DFT results

At the r²SCAN level, orthorhombic magnesium chloride [Pnnm, #58] shows a density of 2.43 g/cm³ and a cohesive energy of 3.57 eV/atom. When MgCl2 (R-3m) is measured, the cohesive energy is 247 kcal/mol, or 3.57 eV per atom (total bonding energy per mole of formula units). When MgCl2 (hexagonal, R-3m) is measured, the density is 2.325 g/cm³ (observed).

According to r²SCAN, Bi3MnGe2O11 [Pnnn] has a density of 8.74 g/cm³, an energy above competing phases of 33 meV/atom and a cohesive energy of 4.44 eV/atom.

At the GGA-PBEsol level, orthorhombic ZrGeSi [Cmcm, #63] shows a density of 6.24 g/cm³, an energy above competing phases of 13 meV/atom and a states at Fermi level of 0.22 per eV per atom.

According to r²SCAN, cubic Co8Ni13B6Sb2 [Fm-3m, #225] has a density of 8.92 g/cm³, an energy above competing phases of 52 meV/atom, a cohesive energy of 5.00 eV/atom and a states at Fermi level of 0.64 per eV per atom.

According to r2SCAN+rVV10, NaAgSc2O4 [P2/m] has a density of 4.94 g/cm³, an energy above competing phases of 62 meV/atom and a cohesive energy of 5.79 eV/atom.

According to r²SCAN, tetragonal LuW2Mo [P4/nmm, #129] has a density of 14.38 g/cm³, an energy above competing phases of 89 meV/atom, a cohesive energy of 6.39 eV/atom and a states at Fermi level of 0.54 per eV per atom.

At the r²SCAN level, rhombohedral NaAlGe [R-3m, #166] shows a density of 3.10 g/cm³, an energy above competing phases of 85 meV/atom and a cohesive energy of 3.02 eV/atom.

At the r2SCAN+rVV10 level, orthorhombic CsCuS [Pnma, #62] shows a density of 4.71 g/cm³, an energy above competing phases of 29 meV/atom and a cohesive energy of 3.52 eV/atom.

At the HSE06+D3 level, Sm2Mg2NiCuBi4 [Pmm2] shows a density of 8.98 g/cm³ and an energy above competing phases of 46 meV/atom.

At the r²SCAN level, tetragonal RhIr3Si2 [P-4m2, #115] shows a density of 13.90 g/cm³, an energy above competing phases of 40 meV/atom, a cohesive energy of 6.61 eV/atom and a states at Fermi level of 0.78 per eV per atom.

According to r²SCAN, monoclinic PrN2 [C2/c, #15] has a density of 6.47 g/cm³, an energy above competing phases of 137 meV/atom and a states at Fermi level of 0.45 per eV per atom.

According to r2SCAN+rVV10, triclinic RbIn2Te4 [P-1, #2] has a density of 4.93 g/cm³, an energy above competing phases of 82 meV/atom and a cohesive energy of 2.89 eV/atom.